## Ba4IrO6 (R-3c, #167)
r²SCAN+rVV10, with faces that a learned potential relaxed and DFT didn't results
formation energy of a 5 nm particle, from slabs that a learned potential relaxed and DFT didn't: -2.322 eV per atom